Simulation summary

Fe2GeMn2SiV2 (space group P-4m2) by DFT (r2SCAN) => color coordinate L* 84, a* 2, CIE 1976 b* coordinate -2, colour coordinate C* (CIELAB) 3